Relaxed structures from a DFT study of these cases:
- an O vacancy with added F near the interface of amorphous HfO2 on amorphous SiO2
- an O vacancy near the interface of amorphous HfO2 on amorphous SiO2

They can include metastable forms and reference structures, such as a clean host or a free molecule. Learned potentials proposed many of the starting structures, and made any amorphous part.

A periodic cell (Hf40O149Si35, charge -2), relaxed in r2SCAN:
224
Lattice="11 0 0 0 11 0 0 0 24.3671" pbc="T T T"
O 6.885 3.649 0.132
Si 7.854 2.329 0.215
Hf 7.97 7.334 0.187
Hf 3.244 10.763 0.16
O 1.138 3.219 0.542
O 0.633 8.736 0.522
O 6.883 1.212 0.941
Hf 4.266 7.622 0.872
O 9.216 2.766 1.004
Hf 10.517 4.606 1.139
O 1.588 0.21 1.203
O 8.663 5.744 1.341
O 6.192 8.04 1.269
Hf 10.742 10.41 1.425
O 8.917 8.637 1.515
Hf 7.221 10.053 1.559
O 3.909 0.859 1.806
O 3.373 9.249 1.843
O 8.924 0.161 1.985
Hf 2.136 2.049 2.058
O 0.568 5.868 2.294
O 4.057 3.292 2.45
O 3.36 6.703 2.402
Hf 5.59 1.93 2.658
O 0.115 1.337 2.752
O 7.333 2.943 2.943
O 5.751 10.777 2.908
O 0.159 9.089 3.009
Hf 9.248 1.921 3.128
O 9.745 4.149 3.097
Hf 7.762 4.959 3.08
O 5.85 5.425 3.12
Hf 1.603 7.58 3.239
O 1.474 3.427 3.385
Hf 3.981 5.043 3.544
O 7.606 9.332 3.48
Hf 3.652 10.42 3.47
Hf 9.304 8.28 3.589
O 2.501 0.996 3.889
O 8.18 6.668 4.128
Hf 0.322 4.906 4.339
O 2.767 8.722 4.45
O 8.297 0.689 4.476
O 2.204 5.95 4.527
O 10.952 7.064 4.528
O 5.446 1.612 4.641
Hf 6.59 10.333 4.909
O 10.167 2.68 5.021
Hf 1.201 2.066 5.072
O 3.941 3.858 5.211
O 4.585 10.227 5.221
O 7.501 4.501 5.293
O 6.177 8.296 5.394
O 4.602 6.297 5.464
O 9.442 8.987 5.499
O 0.274 0.313 5.617
O 1.412 3.94 5.821
Hf 6.731 6.383 5.79
O 10.106 5.231 5.97
Hf 4.223 8.38 6.101
Hf 9.283 0.029 6.173
Hf 4.516 2.222 6.348
Hf 8.929 3.63 6.419
Hf 2.886 5.229 6.481
Hf 10.274 7.25 6.503
O 2.474 1.468 6.645
O 7.395 10.551 6.746
O 8.291 6.927 7.002
O 8.565 1.769 7.072
O 0.687 8.585 7.101
Hf 1.178 10.653 7.274
O 6.086 2.957 7.424
O 5.105 0.602 7.461
O 1.095 6.049 7.47
O 3.443 6.989 7.528
O 2.919 9.677 7.491
O 3.603 3.782 7.838
O 5.263 8.825 7.801
O 6.16 5.864 7.915
O 10.156 10.55 7.908
O 0.376 3.108 7.977
Hf 6.977 1.11 8.234
O 8.973 4.34 8.306
Hf 1.877 7.813 8.573
Hf 2.113 2.514 8.858
Hf 0.088 4.783 8.926
Hf 8.012 6.12 8.931
O 1.164 0.638 8.994
O 9.996 6.778 8.984
Hf 4.312 10.425 8.964
Hf 5.397 4.05 9.179
Hf 5.125 7.479 9.278
O 3.747 1.343 9.446
O 6.342 10.502 9.534
O 8.677 1.152 9.648
O 7.122 7.713 9.747
O 3.439 8.559 9.703
O 6.398 2.343 9.845
O 0.671 9.081 9.816
O 4.331 5.792 9.867
Hf 10.396 10.936 9.946
O 7.141 4.71 10.144
O 1.356 6.386 10.052
Hf 8.289 2.956 10.571
O 10.142 3.913 10.648
O 4.066 3.645 10.774
Hf 10.636 7.637 10.759
O 9.303 9.315 10.776
Hf 7.275 9.43 10.953
O 4.112 10.678 11.229
Hf 2.824 5.386 11.272
O 5.313 8.446 11.321
O 10.716 1.11 11.457
Hf 3.886 1.744 11.458
Hf 0.723 2.852 11.509
O 9.009 6.593 11.582
Si 4.306 9.408 12.207
O 7.282 10.926 12.21
O 7.876 2.493 12.406
O 1.799 4.238 12.401
O 0.712 7.096 12.373
O 2.26 1.548 12.631
O 5.381 1.719 12.815
O 3.692 6.304 12.915
O 7.466 8.162 12.932
O 2.859 9.119 12.921
Si 6.929 1.3 12.991
Si 8.508 6.873 13.071
O 5.27 9.661 13.524
O 7.795 5.666 13.893
Si 0.306 6.951 13.912
O 9.73 7.36 14.024
Si 1.589 1.342 14.072
O 0.46 2.547 14.134
Si 6.377 8.644 14.099
O 1.139 10.777 14.196
Si 4.406 6.216 14.339
Si 2.029 9.396 14.297
O 0.476 5.425 14.478
O 5.658 7.27 14.518
O 7.328 1.02 14.569
O 4.879 4.665 14.579
O 1.129 8.111 14.702
O 9.389 3.834 14.829
Si 10.996 3.932 14.917
O 2.662 1.695 15.199
Si 8.207 4.848 15.238
O 7.289 9.406 15.199
O 3.062 9.639 15.516
O 3.583 6.576 15.732
Si 7.689 10.925 15.676
Si 5.378 3.943 15.944
O 6.988 4.014 15.889
O 9.241 0.049 16.183
O 4.903 2.419 16.19
O 8.769 5.847 16.398
O 0.441 3.814 16.464
Si 3.44 1.877 16.582
O 6.847 0.158 17.041
O 0.424 1.245 17.106
Si 3.389 9.93 17.051
O 4.672 4.7 17.199
Si 4.208 6.25 17.202
O 3.454 0.495 17.38
O 4.88 9.446 17.385
Si 9.995 0.567 17.521
Si 0.961 2.739 17.545
O 5.606 6.992 17.515
O 2.566 2.834 17.558
Si 8.997 5.755 17.995
O 2.379 9.17 18.048
Si 6.157 10.141 18.069
O 9.167 1.71 18.334
O 3.147 6.645 18.353
O 10.314 6.571 18.444
O 9.032 4.234 18.483
O 7.075 8.88 18.52
O 10.213 10.384 18.601
O 7.791 6.39 18.82
Si 6.544 7.364 18.765
O 0.33 3.069 18.996
Si 2.59 7.971 19.117
Si 9.716 2.98 19.192
O 5.815 0.002 19.39
O 1.198 7.655 19.799
Si 10.669 7.204 19.894
Si 9.739 10.11 20.136
O 5.822 7.143 20.185
O 3.609 8.451 20.293
O 9.787 8.507 20.293
O 8.246 10.653 20.403
Si 6.812 0.357 20.609
O 6.963 1.957 20.732
O 9.391 2.863 20.762
O 10.455 6.102 21.064
Si 4.623 7.541 21.186
O 10.704 10.89 21.178
Si 8.039 2.762 21.643
O 3.791 6.242 21.666
O 7.511 4.238 22.005
O 6.131 10.817 21.956
O 5.314 8.369 22.408
Si 0.271 0.317 22.64
O 0.829 1.858 22.562
Si 10.576 6.532 22.642
O 0.909 7.511 22.601
O 2.423 4.101 22.726
O 5.008 4.204 22.759
Si 3.687 5.138 22.878
O 1.578 10.271 22.89
O 8.249 1.95 23.034
O 9.286 7.352 23.105
Si 6.067 9.664 23.062
Si 6.498 4.605 23.234
Si 1.848 2.766 23.466
Si 1.454 8.691 23.535
O 6.625 6.134 23.647
O 10.741 5.291 23.658
O 3.055 8.638 23.825
O 7.468 9.341 23.794
O 10.32 0.038 23.881
O 3.018 1.745 23.943
O 3.719 5.961 24.248
O 5.192 10.212 24.312

A periodic cell (Hf40O149Si35, charge +1, net moment 1 μB), relaxed in r2SCAN:
224
Lattice="11 0 0 0 11 0 0 0 24.3671" pbc="T T T"
O 6.952 3.699 0.124
Hf 7.984 7.376 0.094
Si 7.901 2.372 0.185
Hf 3.231 10.801 0.171
O 1.115 3.271 0.53
O 0.649 8.745 0.456
Hf 4.278 7.663 0.827
O 6.944 1.263 0.953
O 9.254 2.801 1.013
Hf 10.559 4.66 1.107
O 1.558 0.284 1.228
O 6.199 8.063 1.202
Hf 10.747 10.389 1.296
O 8.688 5.832 1.386
O 8.965 8.717 1.385
Hf 7.211 10.093 1.473
O 3.933 0.916 1.804
O 3.336 9.288 1.851
O 8.98 0.169 1.958
Hf 2.183 2.131 2.008
O 0.621 5.921 2.243
O 3.431 6.753 2.424
O 4.161 3.404 2.456
Hf 5.628 1.98 2.63
O 0.159 1.503 2.906
O 7.35 3.043 2.931
O 0.185 9.152 2.938
O 5.764 10.807 2.895
Hf 9.222 1.926 3.058
Hf 7.858 5.012 3.099
O 9.791 4.17 3.167
Hf 1.636 7.676 3.179
O 1.544 3.535 3.341
O 7.536 9.231 3.325
Hf 9.315 8.333 3.41
O 5.956 5.568 3.517
Hf 3.681 10.484 3.455
Hf 4.005 5.123 3.586
O 2.54 1.06 3.861
O 8.318 6.697 4.226
Hf 0.385 5.024 4.28
O 8.182 0.656 4.355
O 10.928 7.14 4.393
O 2.2 6.016 4.545
O 2.731 8.804 4.463
O 5.446 1.697 4.6
Hf 6.627 10.228 4.829
Hf 1.115 2.043 4.916
O 9.982 2.408 5.135
O 4.625 10.274 5.212
O 3.937 3.914 5.26
O 7.548 4.473 5.346
O 9.318 9.115 5.321
O 6.138 8.276 5.401
O 4.493 6.355 5.483
O 0.278 0.246 5.614
Hf 6.563 6.317 5.623
O 1.315 3.898 5.765
O 10.153 5.303 5.954
Hf 9.209 0.393 6.07
Hf 4.144 8.44 6.093
Hf 9.912 7.352 6.213
Hf 4.537 2.244 6.272
Hf 8.975 3.691 6.434
O 2.49 1.606 6.526
Hf 2.828 5.212 6.498
O 7.313 10.722 6.682
O 8.095 6.869 6.971
O 0.524 8.195 7.063
O 8.446 1.891 7.179
Hf 0.876 10.214 7.163
O 2.782 9.68 7.426
O 5.992 2.942 7.534
O 3.344 7.032 7.477
O 4.909 0.652 7.574
O 1.252 5.693 7.761
O 5.143 8.881 7.829
O 9.887 10.408 7.775
O 3.472 3.739 7.897
O 5.959 5.838 7.952
O 0.232 3.099 8.075
Hf 6.828 1.032 8.236
Hf 1.983 2.217 8.38
O 8.944 4.367 8.354
Hf 1.777 7.584 8.639
O 0.989 0.491 8.707
Hf 7.865 6.109 8.869
Hf 10.924 4.785 9.023
Hf 4.117 10.404 8.99
O 9.885 6.662 9.076
Hf 5.196 4.067 9.202
Hf 5.02 7.467 9.23
O 3.391 1.351 9.574
O 0.514 9.005 9.631
O 6.218 10.474 9.558
O 8.526 1.15 9.662
O 7.024 7.68 9.736
O 3.294 8.526 9.688
O 4.085 5.819 9.828
Hf 10.224 10.834 9.78
O 6.059 2.275 10.035
O 6.997 4.664 10.089
O 1.231 6.3 10.184
Hf 8.079 2.942 10.533
O 10.014 3.764 10.734
O 9.191 9.288 10.724
Hf 10.523 7.631 10.798
O 3.991 3.752 10.998
Hf 7.155 9.383 10.977
O 10.932 0.933 11.238
O 5.211 8.39 11.299
O 4.143 10.695 11.26
Hf 4.2 1.799 11.456
Hf 2.867 5.496 11.467
O 8.973 6.556 11.642
Hf 0.39 2.761 11.759
O 1.504 4.337 12.08
Si 4.289 9.399 12.221
O 7.353 10.886 12.214
O 7.981 2.442 12.389
O 0.656 7.253 12.406
O 2.404 1.749 12.503
O 5.523 1.679 12.909
O 2.843 9.084 12.887
Si 7.074 1.24 13.043
O 7.39 8.104 12.953
O 3.666 6.255 13.129
Si 8.462 6.846 13.129
O 5.29 9.64 13.505
O 7.762 5.622 13.927
Si 1.819 1.454 13.988
O 0.59 2.644 14.003
Si 0.274 7.054 13.95
O 9.678 7.356 14.077
O 1.309 10.919 14.096
Si 6.373 8.644 14.168
Si 2.051 9.454 14.268
O 0.558 5.51 14.456
Si 4.434 6.191 14.54
O 7.526 1.005 14.584
O 9.494 3.855 14.715
O 4.971 4.658 14.725
O 5.633 7.306 14.673
O 1.064 8.25 14.717
Si 0.085 4.017 14.902
O 2.829 1.858 15.136
Si 8.279 4.8 15.236
O 7.362 9.418 15.185
O 3.127 9.637 15.441
Si 7.883 10.894 15.685
O 7.117 3.924 15.927
O 3.552 6.476 15.892
O 9.455 0.007 16.108
Si 5.509 3.92 16.075
O 5.012 2.401 16.32
O 0.534 3.812 16.417
O 8.89 5.792 16.36
Si 3.513 1.891 16.605
Si 3.513 9.915 16.969
O 7.149 0.178 17.091
O 0.546 1.265 17.096
O 5.081 9.648 17.113
O 3.368 0.475 17.321
O 4.885 4.726 17.342
Si 4.158 6.175 17.378
Si 10.115 0.573 17.485
Si 1.044 2.762 17.546
O 2.648 2.881 17.551
O 5.351 7.182 17.755
Si 8.994 5.768 17.976
O 2.636 9.014 17.958
Si 6.284 10.197 18.016
O 9.272 1.743 18.247
O 10.251 6.66 18.438
O 9.075 4.269 18.519
O 3.014 6.432 18.492
O 7.098 8.895 18.542
O 7.668 6.339 18.639
O 10.265 10.395 18.58
Si 6.521 7.409 18.83
O 0.39 3.116 18.976
Si 2.625 7.894 19.122
Si 9.774 2.993 19.162
O 5.843 0.057 19.309
O 1.167 7.82 19.744
Si 10.664 7.284 19.869
Si 9.751 10.152 20.105
O 5.984 7.195 20.336
O 3.666 8.375 20.281
O 9.753 8.553 20.311
O 8.269 10.728 20.366
Si 6.81 0.387 20.558
O 6.949 1.98 20.74
O 9.421 2.822 20.725
O 10.501 6.149 21.025
O 10.744 10.93 21.125
Si 4.681 7.528 21.224
Si 8.069 2.764 21.606
O 3.855 6.221 21.678
O 6.099 10.791 21.873
O 7.553 4.246 21.974
O 0.863 1.901 22.534
O 5.267 8.372 22.498
Si 0.299 0.365 22.574
Si 10.621 6.569 22.596
O 0.969 7.53 22.554
O 2.444 4.138 22.739
O 5.04 4.186 22.794
Si 3.733 5.139 22.891
O 1.608 10.324 22.873
O 8.289 1.974 23.02
Si 6.04 9.702 23.033
O 9.34 7.4 23.069
Si 6.542 4.611 23.196
Si 1.845 2.815 23.457
Si 1.484 8.728 23.471
O 10.757 5.34 23.645
O 6.676 6.146 23.592
O 10.332 0.077 23.806
O 3.069 8.698 23.824
O 7.457 9.386 23.752
O 2.994 1.816 24.033
O 3.762 5.981 24.261
O 5.203 10.298 24.303

A periodic cell (Hf40O149Si35, charge -1, net moment 1 μB), relaxed in r2SCAN:
224
Lattice="11 0 0 0 11 0 0 0 24.3671" pbc="T T T"
O 6.942 3.683 0.11
Si 7.888 2.355 0.202
Hf 8.014 7.336 0.152
Hf 3.278 10.811 0.157
O 1.179 3.224 0.535
O 0.67 8.77 0.505
Hf 4.292 7.662 0.848
O 6.923 1.25 0.953
O 9.244 2.786 1.019
Hf 10.571 4.612 1.14
O 1.61 0.273 1.165
O 6.219 8.017 1.22
O 8.711 5.78 1.41
O 8.972 8.684 1.422
Hf 10.769 10.448 1.374
Hf 7.213 10.069 1.5
O 3.934 0.918 1.818
O 3.367 9.279 1.873
O 8.939 0.148 1.966
Hf 2.147 2.076 2.066
O 0.637 5.881 2.258
O 3.461 6.737 2.425
O 4.151 3.402 2.493
Hf 5.616 1.974 2.681
O 0.116 1.347 2.755
O 5.778 10.794 2.917
O 7.355 3.011 2.958
O 0.203 9.157 2.964
Hf 9.225 1.894 3.09
O 9.818 4.123 3.18
Hf 7.899 4.981 3.18
Hf 1.663 7.67 3.195
O 7.543 9.203 3.347
O 1.452 3.426 3.379
Hf 9.336 8.322 3.451
Hf 3.705 10.464 3.483
Hf 4.058 5.124 3.624
O 6.001 5.542 3.564
O 2.493 0.999 3.885
O 8.371 6.683 4.236
Hf 0.415 5.01 4.304
O 8.189 0.629 4.376
O 10.982 7.15 4.422
O 2.238 5.999 4.523
O 2.771 8.773 4.466
O 5.361 1.677 4.625
Hf 6.653 10.184 4.871
Hf 1.169 2.024 5.049
O 10.045 2.357 5.104
O 4.655 10.223 5.225
O 3.95 3.898 5.265
O 7.66 4.463 5.385
O 6.177 8.225 5.426
O 9.328 9.103 5.351
O 4.524 6.33 5.515
O 0.298 0.21 5.635
Hf 6.623 6.269 5.724
O 1.379 3.931 5.765
O 10.194 5.318 5.956
Hf 9.235 0.325 6.096
Hf 4.193 8.401 6.121
Hf 4.474 2.222 6.349
Hf 10.001 7.362 6.271
Hf 9.117 3.637 6.499
Hf 2.867 5.216 6.527
O 2.457 1.566 6.608
O 7.352 10.664 6.711
O 8.165 6.903 6.997
O 8.435 1.861 7.139
O 0.553 8.329 7.09
Hf 0.949 10.366 7.274
O 4.974 0.595 7.525
O 3.402 7.019 7.529
O 2.81 9.656 7.47
O 5.977 2.921 7.555
O 1.243 5.795 7.684
O 0.121 3.108 7.812
O 5.188 8.859 7.832
O 9.936 10.462 7.828
O 3.496 3.749 7.888
O 6.035 5.832 7.911
Hf 6.852 1.052 8.246
O 8.911 4.355 8.36
Hf 1.923 2.401 8.63
Hf 1.802 7.653 8.623
O 0.972 0.594 8.847
Hf 10.983 4.745 8.942
Hf 7.917 6.108 8.894
Hf 4.163 10.406 8.981
O 9.921 6.681 9.068
Hf 5.241 4.041 9.229
Hf 5.04 7.457 9.258
O 3.496 1.332 9.495
O 6.246 10.475 9.566
O 8.534 1.173 9.661
O 3.339 8.528 9.71
O 0.555 9.05 9.687
O 7.041 7.675 9.751
O 4.175 5.791 9.855
Hf 10.235 10.893 9.875
O 6.092 2.269 10.043
O 7.019 4.668 10.116
O 1.278 6.357 10.16
Hf 8.146 2.962 10.577
O 10.026 3.808 10.684
O 9.207 9.284 10.741
Hf 10.555 7.628 10.782
O 3.955 3.703 10.949
Hf 7.181 9.384 10.975
O 4.13 10.671 11.248
O 5.242 8.387 11.322
O 10.747 0.998 11.386
Hf 4.179 1.766 11.426
Hf 0.62 2.796 11.433
Hf 2.792 5.446 11.412
O 8.979 6.574 11.641
Si 4.29 9.386 12.217
O 7.343 10.887 12.223
O 1.536 4.329 12.274
O 7.909 2.471 12.423
O 0.654 7.21 12.411
O 2.392 1.697 12.477
O 5.476 1.648 12.911
O 2.848 9.067 12.893
Si 7.035 1.243 13.043
O 7.405 8.122 12.965
O 3.659 6.25 13.057
Si 8.473 6.859 13.127
O 5.275 9.644 13.515
Si 1.756 1.434 13.947
O 7.758 5.646 13.934
Si 0.274 7.022 13.954
O 0.591 2.604 14.076
O 9.684 7.36 14.085
O 1.267 10.881 14.068
Si 6.357 8.636 14.156
Si 2.035 9.442 14.259
O 0.527 5.496 14.499
Si 4.409 6.182 14.469
O 7.474 0.99 14.597
O 5.614 7.29 14.631
O 9.463 3.842 14.702
O 4.945 4.649 14.68
O 1.073 8.22 14.717
Si 0.065 3.971 14.868
O 2.84 1.745 15.077
Si 8.272 4.797 15.225
O 7.314 9.399 15.216
O 3.096 9.644 15.453
Si 7.824 10.885 15.698
O 3.543 6.478 15.839
O 7.088 3.939 15.912
Si 5.479 3.915 16.029
O 9.393 10.979 16.145
O 4.987 2.397 16.278
O 0.435 3.808 16.43
O 8.881 5.77 16.376
Si 3.486 1.873 16.541
Si 3.466 9.927 16.979
O 7.073 0.173 17.1
O 0.513 1.237 17.089
O 5.019 9.609 17.183
O 3.367 0.489 17.333
O 4.838 4.708 17.299
Si 4.157 6.178 17.318
Si 10.087 0.551 17.498
Si 1.004 2.75 17.506
O 2.607 2.88 17.46
O 5.395 7.135 17.688
Si 9.005 5.742 17.985
O 2.559 9.047 17.97
Si 6.242 10.18 18.042
O 9.251 1.72 18.27
O 3.03 6.466 18.444
O 9.067 4.248 18.549
O 10.269 6.618 18.466
O 7.079 8.882 18.543
O 10.262 10.383 18.603
O 7.696 6.34 18.661
Si 6.519 7.383 18.805
O 0.389 3.079 18.967
Si 2.616 7.903 19.108
Si 9.776 2.968 19.174
O 5.83 0.028 19.354
O 1.181 7.776 19.772
Si 10.675 7.25 19.898
Si 9.753 10.13 20.129
O 5.949 7.151 20.296
O 3.671 8.385 20.253
O 9.768 8.529 20.323
O 8.261 10.685 20.38
Si 6.816 0.365 20.587
O 6.971 1.96 20.741
O 9.438 2.797 20.741
O 10.52 6.128 21.064
Si 4.671 7.524 21.204
O 10.725 10.917 21.159
Si 8.083 2.745 21.622
O 3.827 6.231 21.667
O 6.123 10.797 21.923
O 7.568 4.23 21.968
O 0.867 1.885 22.546
O 5.285 8.371 22.457
Si 0.3 0.348 22.608
Si 10.642 6.543 22.642
O 0.983 7.511 22.61
O 2.461 4.126 22.739
O 5.054 4.209 22.758
Si 3.736 5.144 22.884
O 1.604 10.3 22.867
O 8.289 1.956 23.032
O 9.358 7.37 23.107
Si 6.074 9.667 23.051
Si 6.556 4.61 23.19
Si 1.892 2.779 23.451
Si 1.49 8.728 23.517
O 6.703 6.141 23.584
O 10.777 5.3 23.671
O 10.344 0.076 23.848
O 3.086 8.7 23.833
O 7.485 9.339 23.76
O 3.074 1.761 23.902
O 3.778 5.987 24.248
O 5.242 10.235 24.337

A periodic cell (Hf40O149Si35, charge +2), relaxed in HSE06:
224
Lattice="11 0 0 0 11 0 0 0 24.3671" pbc="T T T"
O 7.012 3.646 0.124
Hf 8.006 7.349 0.086
Si 7.988 2.333 0.184
Hf 3.257 10.698 0.249
O 0.764 8.604 0.47
O 1.168 3.26 0.596
O 7.025 1.194 0.908
Hf 4.307 7.546 0.918
O 9.305 2.775 1.071
Hf 10.573 4.631 1.103
O 6.22 8.028 1.25
Hf 10.77 10.203 1.245
O 1.533 0.19 1.339
O 8.71 5.736 1.315
O 8.998 8.65 1.423
Hf 7.268 10.045 1.486
O 3.912 0.82 1.893
O 3.408 9.225 1.874
O 9.079 0.117 1.964
Hf 2.175 2.058 2.09
O 0.576 5.849 2.353
O 4.139 3.288 2.465
O 3.352 6.644 2.474
Hf 5.632 1.883 2.606
O 7.358 2.918 2.91
O 5.802 10.756 2.881
Hf 7.798 4.889 2.95
O 0.189 9.021 2.969
O 0.228 1.568 3.054
Hf 9.275 1.865 3.078
O 9.746 4.127 3.198
Hf 1.607 7.555 3.278
O 5.858 5.453 3.421
O 7.602 9.233 3.365
O 1.668 3.538 3.493
Hf 9.324 8.255 3.473
Hf 3.656 10.411 3.504
Hf 3.876 4.961 3.597
O 2.569 1.013 3.979
O 8.198 6.617 4.025
O 8.245 0.601 4.384
Hf 0.312 4.926 4.351
O 10.87 7.043 4.521
O 2.744 8.719 4.491
O 5.452 1.63 4.587
O 2.135 5.929 4.651
Hf 6.626 10.224 4.82
Hf 1.139 1.978 5.042
O 9.989 2.408 5.211
O 7.439 4.414 5.239
O 4.624 10.22 5.227
O 3.882 3.88 5.325
Hf 6.533 6.324 5.331
O 6.114 8.277 5.378
O 9.318 8.965 5.424
O 4.496 6.319 5.541
O 0.316 0.18 5.793
O 1.203 3.826 5.971
O 10.061 5.226 6.005
Hf 9.246 0.323 6.109
Hf 4.127 8.389 6.137
Hf 4.502 2.165 6.24
Hf 8.815 3.668 6.377
Hf 9.914 7.271 6.367
Hf 2.752 5.172 6.572
O 2.501 1.673 6.659
O 7.337 10.648 6.676
O 7.952 6.636 6.914
O 8.445 1.84 7.15
O 0.538 8.08 7.209
O 2.813 9.797 7.386
Hf 0.852 10.11 7.383
O 4.948 0.593 7.524
O 6.018 2.88 7.491
O 3.152 7.024 7.466
O 3.515 3.738 7.929
O 5.099 8.702 7.935
O 9.829 10.381 7.861
O 1.164 5.532 7.976
Hf 6.838 0.95 8.188
O 5.694 5.752 8.296
O 9.003 4.183 8.415
Hf 2.12 2.256 8.619
O 0.829 0.709 8.741
Hf 7.746 6.065 8.851
Hf 1.768 7.393 8.903
Hf 4.145 10.32 8.937
Hf 5.228 3.913 9.12
O 9.718 6.659 9.103
Hf 10.815 4.853 9.332
Hf 4.854 7.346 9.398
O 3.492 1.296 9.532
O 6.197 10.443 9.545
O 8.507 1.17 9.573
O 0.516 9.027 9.6
O 3.211 8.605 9.678
O 6.953 7.593 9.778
Hf 10.152 10.96 9.833
O 1.357 3.618 9.917
O 6.109 2.206 10.002
O 3.369 6.047 10
O 6.995 4.599 10.097
Hf 8.096 2.951 10.42
O 0.846 6.236 10.524
O 9.085 9.372 10.632
O 4.048 3.684 10.827
O 9.832 3.873 10.906
Hf 10.375 7.788 10.854
Hf 7.084 9.341 10.972
O 10.631 1.187 11.284
O 5.154 8.352 11.277
O 4.033 10.655 11.281
Hf 2.511 4.906 11.421
Hf 4.335 1.727 11.46
O 9.001 6.694 11.863
O 7.391 10.919 12.088
Si 4.225 9.337 12.201
O 2.631 2.056 12.397
O 8.241 2.362 12.41
Hf 10.371 2.649 12.537
O 0.337 8.048 12.512
O 5.706 1.79 12.863
Si 7.186 1.196 13.016
O 0.84 4.207 12.974
O 3.409 5.758 12.975
O 7.277 8.205 12.96
O 2.986 8.675 12.989
Si 8.432 7.078 13.301
O 5.264 9.758 13.405
Si 1.99 1.488 13.782
O 0.412 1.735 13.9
O 2.242 10.913 13.851
O 7.788 5.839 14.109
Si 0.081 7.723 14.061
Si 6.171 8.64 14.135
O 9.672 4.084 14.28
Si 4.295 5.997 14.311
O 5.34 7.274 14.301
O 9.477 7.841 14.278
Si 2.383 9.405 14.333
O 7.614 0.869 14.526
Si 0.279 4.645 14.468
O 0.454 6.226 14.536
O 5.078 4.594 14.564
O 2.803 2.237 14.938
O 0.996 8.771 14.86
Si 8.395 4.752 15.144
O 7.08 9.345 15.272
O 3.415 9.32 15.566
O 7.214 3.8 15.707
O 3.46 6.282 15.683
Si 7.711 10.806 15.736
Si 5.589 3.908 15.948
O 0.724 3.984 15.854
O 4.944 2.463 16.302
O 9.236 10.886 16.285
Si 3.386 2.024 16.421
O 9.161 5.431 16.374
O 0.284 1.509 16.841
O 3.065 0.528 16.902
O 6.808 0.261 16.977
Si 0.894 3.001 17.143
Si 4.187 6.224 17.143
Si 3.349 9.96 17.053
O 5.073 4.855 17.168
O 2.491 2.951 17.406
O 5.281 7.389 17.386
Si 10.026 0.686 17.467
O 4.744 9.874 17.775
Si 8.907 5.729 17.947
O 2.352 9.084 17.966
O 7.57 6.551 18.092
Si 6.177 10.391 18.167
O 9.149 1.824 18.25
O 3.075 6.485 18.282
O 0.139 3.521 18.479
O 10.147 6.583 18.482
Si 6.418 7.537 18.532
O 7.013 9.044 18.505
O 10.427 10.609 18.602
O 8.684 4.354 18.746
Si 2.581 7.862 19.016
Si 9.67 3.131 19.069
O 6.039 0.314 19.455
O 1.196 7.559 19.712
Si 10.652 7.231 19.862
O 5.892 7.116 20.008
Si 9.925 10.213 20.092
O 3.617 8.32 20.187
O 9.879 8.609 20.217
O 8.463 10.799 20.425
Si 7.048 0.521 20.672
O 9.655 2.91 20.685
O 7.199 2.107 20.83
O 10.431 6.155 21.061
Si 4.721 7.513 21.057
O 10.964 10.879 21.144
Si 8.351 2.868 21.649
O 3.974 6.223 21.692
O 6.347 10.93 21.988
O 7.8 4.324 22.067
O 5.403 8.458 22.21
O 1.024 7.491 22.523
Si 0.44 0.3 22.61
O 0.979 1.841 22.624
Si 10.659 6.56 22.612
O 5.184 4.161 22.706
O 2.588 4.069 22.8
Si 3.87 5.101 22.872
Si 6.094 9.712 22.975
O 1.739 10.25 22.965
O 8.545 2.043 23.052
O 9.412 7.414 23.128
Si 6.657 4.59 23.19
Si 1.942 2.782 23.545
Si 1.6 8.618 23.482
O 6.705 6.122 23.616
O 10.824 5.335 23.666
O 7.454 9.322 23.789
O 10.423 10.952 23.785
O 3.174 8.552 23.854
O 3.021 1.76 24.198
O 5.19 10.266 24.216
O 3.905 5.883 24.281
